DFT results

ScSbS3 (Pnma), wavelength: 405, thickness: 400, diameter: 20, bias: 0.8, gap: HSE06, bands: semilocal; HSE06, with r²SCAN's spin-orbit correction; computed energy gap of the photodiode's absorbing layer 2.07 eV
Na2HgSnSe4 (I-4); HSE06, with r²SCAN's spin-orbit correction; computed energy gap of the photodiode's absorbing layer 1.88 eV
MoTeSe (P6₃mc, no. 186); HSE06, with r²SCAN's spin-orbit correction; computed energy gap of the photodiode's absorbing layer 1.13 eV
Li₂SiO₃ (Cmc2₁, no. 36); HSE06, without spin-orbit coupling; computed energy gap of the photodiode's absorbing layer 7.17 eV
Zr3SnO8 (P-43m); HSE06, with r²SCAN's spin-orbit correction; computed energy gap of the photodiode's absorbing layer 5.77 eV
ordered Mg₀.₆Hg₀.₄Se (I4̄m2, no. 119); HSE06, with r²SCAN's spin-orbit correction; computed energy gap of the photodiode's absorbing layer 1.37 eV
Ge₂MoO₅ (P2₁/c, no. 14), wavelength: 248, thickness: 2000, diameter: 50, bias: 3, gap: HSE06, bands: semilocal; HSE06, with r²SCAN's spin-orbit correction; computed energy gap of the photodiode's absorbing layer 2.49 eV
Hg₂ZnS₃ (Imm2, no. 44); HSE06, with r²SCAN's spin-orbit correction; computed energy gap of the photodiode's absorbing layer 1.13 eV
La3Al5O12 (Ia-3d), wavelength: 165, thickness: 2000, diameter: 80, bias: 5, gap: HSE06, bands: semilocal; HSE06, with r²SCAN's spin-orbit correction; computed energy gap of the photodiode's absorbing layer 5.23 eV
KSbSe2 (P-1); HSE06, with r²SCAN's spin-orbit correction; computed energy gap of the photodiode's absorbing layer 2.05 eV
CaPo (Fm-3m); HSE06, with r²SCAN's spin-orbit correction; computed energy gap of the photodiode's absorbing layer 1.28 eV
ordered GaTe₀.₂₅Se₀.₇₅ (P6₃mc, no. 186); HSE06, with r²SCAN's spin-orbit correction; computed energy gap of the photodiode's absorbing layer 1.22 eV
Ba₂Cu₂O₃ (C2/m, no. 12); HSE06, with r²SCAN's spin-orbit correction; computed energy gap of the photodiode's absorbing layer 3.46 eV
half-Heusler YPdSb, wavelength: 580, thickness: 600, diameter: 10, bias: 0.5, gap: HSE06, bands: semilocal, shift: 0.11; HSE06, with r²SCAN's spin-orbit correction and a shift set by hand (remark: with an input set by hand); computed energy gap of the photodiode's absorbing layer 0.47 eV
CdGa₄Sb₄Se (R3m, no. 160), wavelength: 940, thickness: 600, diameter: 5, bias: 1.2, gap: HSE06, bands: hse06, hole mobility: 270; HSE06, with r²SCAN's spin-orbit correction (remark: with an input set by hand); computed energy gap of the photodiode's absorbing layer 0.59 eV
Cs3KS4 (Immm); HSE06, with r²SCAN's spin-orbit correction; computed energy gap of the photodiode's absorbing layer 2.42 eV
AgAlBr4 (P-42c); HSE06, with r²SCAN's spin-orbit correction; computed energy gap of the photodiode's absorbing layer 4.36 eV
BaCuSF (P4/nmm, no. 129); HSE06, with r²SCAN's spin-orbit correction; computed energy gap of the photodiode's absorbing layer 2.81 eV
CdInSbTe (Pmn2₁, no. 31), wavelength: 470, thickness: 500, diameter: 20, bias: 1.2, gap: HSE06, bands: semilocal; HSE06, with r²SCAN's spin-orbit correction; computed energy gap of the photodiode's absorbing layer 0.59 eV
Na₂Si₂S₅ (Cmcm, no. 63); HSE06, without spin-orbit coupling; computed energy gap of the photodiode's absorbing layer 4.50 eV
PbBiO₂I (Cmcm, no. 63); HSE06, with r²SCAN's spin-orbit correction; computed energy gap of the photodiode's absorbing layer 2.50 eV
2H-MoTe₂ (P6₃/mmc, no. 194); HSE06, with r²SCAN's spin-orbit correction; computed energy gap of the photodiode's absorbing layer 1.17 eV
Sr₃Ga₂N₄ (Pnna, no. 52), wavelength: 405, thickness: 2000, diameter: 50, bias: 3, gap: HSE06, bands: semilocal; HSE06, with r²SCAN's spin-orbit correction; computed energy gap of the photodiode's absorbing layer 2.76 eV
Co₂Sn₃Te₃ (R3̄, no. 148), wavelength: 850, thickness: 500, diameter: 5, bias: 0, gap: HSE06, bands: semilocal; HSE06, with r²SCAN's spin-orbit correction; computed energy gap of the photodiode's absorbing layer 1.04 eV